Computed values

compound, symmetry, system, theory, remark, result
PdIn4, P4/nbm, "(001) surface, 5.8 Å film", DFT (LDA), -, DOS near E_F (about ±0.2 eV) 0.576 states/eV per atom
Au-Sn-Bi compound Au4Sn2Bi3, C2/m, "(010) facet, 6.3-Å-thick slab", DFT-PBEsol, -, DOS near E_F (about ±0.2 eV) 0.379 states/eV per atom
LaAgAsF, -, "film, in (100) orientation,, about 8 Å thick, orientation given in the ordered crystal's axes, with chlorine in place of the outermost fluorine", DFT-PBEsol, -, DOS near E_F (about ±0.2 eV) 0.272 states/eV per atom
RhAl6Ge2 (rhodium aluminum germanide), P-62m, "(10-10) facet, 11.6-Å-thick slab", MS-B86bl, -, DOS near E_F (about ±0.2 eV) 0.320 states/eV per atom
Y2ZnAl, Fm-3m, "(110) surface, 12.6 Å film", DFT-r2SCAN, -, DOS near E_F (about ±0.2 eV) 0.899 states/eV per atom
Cu-Zn compound Cu6Zn, R-3, "(11-20) facet, 10.1-Å-thick slab", DFT-PBEsol, -, DOS near E_F (about ±0.2 eV) 0.314 states/eV per atom
Mo2ReSSe5, Cm, "sheet, 1 layer", r2SCAN+D3(BJ), "doubtful: the average over energy may be far from the value at the Fermi level itself, and can even change the other way", DOS near E_F (about ±0.2 eV) 0.591 states/eV per atom
Nb-Cr compound NbCr2, P6_3/mmc, "(10-10) facet, 8.4-Å-thick slab", DFT-PBEsol, -, DOS near E_F (about ±0.2 eV) 1.224 states/eV per atom
Ti2Pt, -, "(100) film, about 8 Å thick, with Rh for the outermost Pt", HISS, -, DOS near E_F (about ±0.2 eV) 0.502 states/eV per atom
Ca-Y-In compound Ca4YIn5, P4/mmm, "(110) facet, 10.7-Å-thick slab", DFT-r2SCAN, doubtful, DOS near E_F (about ±0.2 eV) 0.619 states/eV per atom
Mn2AlSi (manganese aluminum silicide), I4/mmm, -, DFT-HSE06, -, DOS near E_F (about ±0.2 eV) 0.306 states/eV per atom; near-E_F spin polarization -35.60 %; largest single-site spin moment (m_max) 3.312 μ_B
Ta-Mn-Pt compound TaMnPt2, I4/mmm, "(100) facet, 7.7-Å-thick slab", DFT (LDA), -, DOS near E_F (about ±0.2 eV) 0.935 states/eV per atom; near-E_F spin polarization -15.60 %; largest single-site spin moment (m_max) 3.854 μ_B